First-principles data

Task: estimate the PBEsol result for Nb2TiRe in P2/m, No. 10.
Answer: atomic volume 16.2 Å^3/atom

Q: What does PBEsol give for Pt3Zn3Bi2 in Pmm2?
A: The D_calc is 13.73 g/cc, the avg. NN distance rNN is 2.625 angstrom, the lattice parameter a is 4.958 angstrom, the b-axis lattice constant is 6.447 angstrom, the lattice constant c is 4.540 angstrom and the ⟨dNN⟩ (Bi site, 12-fold coordination) is 2.990 angstrom.

Q: What does r2SCAN give for PdNi in Pm-3m, No. 221?
A: The near-Fermi-level density of states (DOS, window half-width ≈ 0.2 eV) is 0.954 states/eV per atom, the mean carrier speed at the Fermi energy is 4.230 10⁵ m/s, the spin polarisation of the electronic states near the Fermi level is -78.44 % and the largest atomic spin magnetic moment is 0.990 Bohr magnetons.

Task: estimate the MACE-MPA-0 (machine-learned potential) result for CrCoSeTe in P3m1.
Answer: modulus of rigidity (Hill average) 26.09 GPa, Hill-averaged Young's modulus 70.14 GPa, C11 115.3 GPa, C12 63.01 GPa, C13 53.35 GPa and C33 106.5 GPa

Task: estimate the SevenNet-l3i5 (machine-learned potential) result for NiMo in P4/mmm, No. 123.
Answer: E_f -0.02 eV/atom

Q: What does PET-OMat-S (machine-learned potential) give for ordered Ba0.5Ca0.5Mg2P2 in P2/m, No. 10?
A: The atomic volume is 23.7 Å^3/atom.

Q: What does GW (G₀W₀@PBEsol) give for zinc-blende cadmium sulphide in F-43m, No. 216?
A: The theoretical direct band gap is 1.823 eV.
Experiment gives it a band gap of 2.4 eV (sphalerite).

Q: What does PBE give for RuFe3N in C2?
A: The theoretical Eg is 0.00 eV.

Task: estimate the PET-MAD-S 1.6 (machine-learned potential) result for Pd3Nb2Se8 in Pbam (+1% biaxial strain in the (001) plane).
Answer: E_strain 0.525 meV/atom and average in-plane normal stress (+ tensile, − compressive) 0.368 GPa

Q: What does PBE give for W2Co2CS in Pmn21, No. 31 (+1% [010] uniaxial strain)?
A: The near-Fermi-level density of states (DOS, window half-width ≈ 0.4 eV) is 0.619 states/eV per atom, the E_strain is -0.082 meV/atom and the uniaxial stress σ (positive in tension) is 0.198 GPa.

Q: What does r2SCAN give for NbHf3O8 in P2/m (+3% uniaxial strain along [010], other dimensions held) (remark: doubtful)?
A: The near-Fermi-level density of states (DOS, window half-width ≈ 0.4 eV) is 0.265 states/eV per atom.

Task: estimate the PET-MAD-S 1.6 (machine-learned potential) result for Y3InP4 in Pm-3m.
Answer: speed of sound (longitudinal, polycrystalline) 5.435 km s⁻¹, isotropic aggregate VS 3.092 km s⁻¹ and θD from the mean sound velocity 361.2 K